First-principles data

Mn3Fe4 (I4/mmm) | r²SCAN | resistivity times mean free path along worst axis: 53.6 ×10⁻¹⁶ Ω m² | spin polarisation of current: 9 %